1. Sn4CuPtLa2 (Amm2): r2SCAN meta-GGA nearest neighbours (Cu–Sn) 2.51 Å, nearest neighbours (Pt–Sn) 2.60 Å, nearest neighbours (La–Sn) 3.44 Å
2. Ga5Pd2Mg4 (P2/m): r2SCAN meta-GGA unscreened plasma energy of free electrons 5.83 eV, least unscreened plasma energy over polarisations 4.95 eV, lowest plasmon 13.12 eV, plasmonic quality −ε1/ε2 at 633 nm 1.1, sunlight absorbed by an opaque piece 20 %, daylight through a 10 nm film 18 %
3. Ag3KSe2 (C2/m): r2SCAN meta-GGA mean electron mass 0.17 m_e
4. CaTiF6 (Fm-3m): r2SCAN+SOC valence spin splitting 0.00 meV, valence spin splitting coefficient α 0.00 eV Å, conduction spin splitting 0.00 meV, conduction spin splitting coefficient α 0.00 eV Å